When the (10-10) surface plane of Ge2Mn6P [P-62m, No. 189] (16.4 Å thick film) is calculated with HSEsol, the near-Fermi-level density of states (DOS, window half-width ≈ 0.2 eV) is 0.427 states/eV per atom, the spin polarization near the Fermi level is -23.06 % and the maximum local spin moment is 4.008 Bohr magnetons.
We ran GGA-PBEsol on the (11-20) surface plane of CoAg2Cu intermetallic [R3m, No. 160] (5.4 Å thick film) (remark: doubtful) and found that its near-Fermi-level density of states (DOS, window half-width ≈ 0.2 eV) is 0.707 states/eV per atom and its spin polarization near the Fermi level is -36.55 %.
We ran r²SCAN on cobalt bismuth oxide (Co2BiO6) [P-31m, No. 162] and found that its near-Fermi-level density of states (DOS, window half-width ≈ 0.2 eV) is 0.528 states/eV per atom, its spin polarization near the Fermi level is -72.40 % and its maximum local spin moment is 0.450 Bohr magnetons.
We ran GGA-PBEsol on the (110) surface plane of MnAgZn intermetallic [P4/nmm, No. 129] (3.9 Å thick film) and found that its near-Fermi-level density of states (DOS, window half-width ≈ 0.2 eV) is 0.879 states/eV per atom.
When the (001) surface of Sc4O5 [I4/m] (8.6 Å film) is calculated with GGA-PBEsol, the near-Fermi-level density of states (DOS, window half-width ≈ 0.2 eV) is 0.277 states/eV per atom.
When the (100) surface plane of Au2Cu intermetallic [Pnma, No. 62] (8.3 Å thick film) is calculated with r²SCAN, the near-Fermi-level density of states (DOS, window half-width ≈ 0.2 eV) is 0.304 states/eV per atom.
When the (001) surface plane of Ca4Mg intermetallic [P-42_1c, No. 114] (15.4 Å thick film) is calculated with HSE (remark: doubtful), the near-Fermi-level density of states (DOS, window half-width ≈ 0.2 eV) is 0.867 states/eV per atom.
We ran r²SCAN on the (11-20) surface of Cu4Al3 [R3m] (4.1 Å film) (remark: doubtful) and found that its near-Fermi-level density of states (DOS, window half-width ≈ 0.2 eV) is 0.340 states/eV per atom.
We ran HSE12 on a (0001) film of CrCo3 intermetallic (thickness ~8 Å, Ir replacing the outermost Co atoms) (remark: doubtful: the run may have ended in a false, metastable or unconverged electronic or spin state) and found that its near-Fermi-level density of states (DOS, window half-width ≈ 0.2 eV) is 0.211 states/eV per atom, its spin polarization near the Fermi level is 16.96 % and its maximum local spin moment is 3.233 Bohr magnetons.
When the (10-10) surface plane of Sc3AgIn2 intermetallic [P-3m1, No. 164] (12.8 Å thick film) is calculated with BEEF-vdW, the near-Fermi-level density of states (DOS, window half-width ≈ 0.2 eV) is 1.021 states/eV per atom.
When a (100) film of MgLa2P2 (about 12 Å thick (on the ordered crystal's own axes)) is calculated with PBEsol+SOC, the near-Fermi-level density of states (DOS, window half-width ≈ 0.2 eV) is 0.459 states/eV per atom.
We ran r2SCAN-L on the (110) surface plane of Mg3ZnAl intermetallic [C2/m, No. 12] (16.7 Å thick film) and found that its near-Fermi-level density of states (DOS, window half-width ≈ 0.2 eV) is 0.418 states/eV per atom.
When HfTiMoPd intermetallic [P4mm, No. 99] is calculated with mBEEF, the near-Fermi-level density of states (DOS, window half-width ≈ 0.2 eV) is 0.632 states/eV per atom and the average Fermi velocity is 3.786 10⁵ m/s.
When the (100) surface of LaOsGe3 [I4mm] (13.2 Å film) is calculated with HSE, the near-Fermi-level density of states (DOS, window half-width ≈ 0.2 eV) is 0.345 states/eV per atom.
We ran r²SCAN on the (11-20) surface plane of titanium vanadium carbide (TiVC) [R3m, No. 160] (6.0 Å thick film) and found that its near-Fermi-level density of states (DOS, window half-width ≈ 0.2 eV) is 0.700 states/eV per atom.
When iridium nickel silicide (IrNiSi4) [R-3m, No. 166] is calculated with GGA-PBEsol, the near-Fermi-level density of states (DOS, window half-width ≈ 0.2 eV) is 0.222 states/eV per atom.